formula  space group  functional  lowest optical phonon at the zone centre (negative if imaginary) [cm⁻¹]
TiTaMoIr  F-43m  PET-OMat-S (machine-learned potential)  153.6